Computed values

rev-vdW-DF2 gives the (110) surface of Ca$_2$Nb$_2$O$_7$ (calcium pyroniobate) in C2/m, monoclinic (16.4 Å film) (remark: doubtful: it includes the strain energy of another functional's geometry) a surface energy of 0.82 J/m². DFT-PBEsol predicts that the (010) surface of Ga$_2$Pt$_4$Ca$_3$ in C2/m, monoclinic (6.4 Å film) has a surface energy of 1.19 J/m². DFT-r2SCAN gives the (110) surface of VIrCuGa in F-43m (18.9 Å film) (remark: doubtful: the cells may be in different spin or electronic states, so their differences needn't come from the stated change) a surface energy of 1.90 J/m². SOGGA predicts that the (010) surface of Ba$_3$SiI$_2$ in Fddd, orthorhombic (10.4 Å film) (remark: doubtful: it includes the strain energy of another functional's geometry) has a surface energy of 0.29 J/m². DFT-HSE06 gives the (110) surface of Ba5AgZn4 in P4/mmm (8.5 Å film) (remark: doubtful: it includes the strain energy of another functional's geometry) a surface energy of 0.43 J/m². DFT-r2SCAN gives the (10$\bar{1}$1) surface of ilmenite-type sodium manganese trichloride (21.6 Å film) a surface energy of 0.30 J/m². SevenNet-0 (machine-learned potential) predicts that the (110) surface of Y3Cu2Al in P4/mmm (4.9 Å film) has a surface energy of 0.77 J/m². DFT-r2SCAN predicts that the (10-10) surface of Co3AuSn2 in P-3m1 (14.9 Å film) has a surface energy of 1.00 J/m². HISS gives the (110) surface of Mg$_2$Sr$_3$ in P4/mmm, tetragonal (11.8 Å film) (remark: doubtful: it includes the strain energy of another functional's geometry) a surface energy of 0.45 J/m². SOGGA predicts that the (11$\bar{2}$0) surface of CoRh$_3$Ru$_3$ in R3m, rhombohedral (6.6 Å film) (remark: doubtful: it includes the strain energy of another functional's geometry) has a surface energy of 3.14 J/m². PET-MAD-S 1.6 (machine-learned potential) predicts that the (010) surface of Mo$_3$V in Immm, orthorhombic (6.5 Å film) has a surface energy of 3.00 J/m². HSE12s gives the (010) surface of NbTiZrN$_3$ in C2/c, monoclinic (4.7 Å film) (remark: doubtful: it includes the strain energy of another functional's geometry) a surface energy of 2.67 J/m².